A surface Ga atom (bonded to 4 O, and to F of the adsorbate; 1.9 Å below the adsorbate-free surface's top heavy atom) beside reacted CF2 (split into CF (on Ga and O) and F (on Ga and Zn)) on bare a-InGaZnO4 (at a coverage of 0.86/nm²) was studied in PBEsol ΔSCF on r2SCAN+rVV10 geometries (remark: its lab check passed, but had no case like this; one small patch, and a learned potential made the glass; its calibration, in a metal, may not carry over; other products may be lower), where its Ga 2p3/2 BE (vs. E_vac of the adsorbate-free surface, one-point calibration to experiment) equals 1123.48 eV.